* C13H13ClN2O3 (P21): r2SCAN+rVV10 energy above the hull (EAH) 201 meV per atom, atomisation energy per atom 4.97 eV per atom, crystal density 1.51 g/cm3